| crystal | space group | case | theory | remark | result |
|---|---|---|---|---|---|
| CrPb$_{4}$ | Im-3m | - | PBEsol+DMFT | not the ground state | largest lasting moment of a d shell in the paramagnet 3.912 μB; largest instantaneous moment of a d shell 4.067 μB |
| RbNaH$_{2}$ | Amm2 | - | r2SCAN+D4 | doubtful: the cell and its end members may not have kept one structure | energy of mixing from NaH and RbH in the P63/mmc structure 58.66 meV/atom |
| YCdNS | R-3m | - | optB86b-vdW | - | calculated smallest direct gap 0.675 eV |
| TaAuCuZn | F-43m | - | HSE06 | without LO-TO splitting | top optical phonon 161 cm-1 |
| NaAu$_{2}$AlF$_{6}$ | R-3 | - | MS-B86bl | - | mean electron mass 0.62 m_e |
| Zr4PdAu | I422 | on the lattice of Zr4PdCu | HSE06 | without LO-TO splitting | top optical phonon 251 cm-1 |
| GaAlPBi | Pmm2 | - | PET-MAD-S 1.6 (machine-learned potential) | - | volume 26 Å³/atom |
| MgCdZn$_{2}$Te$_{4}$ | P-42m | - | PBEsol | - | mean electron mass 0.10 m_e |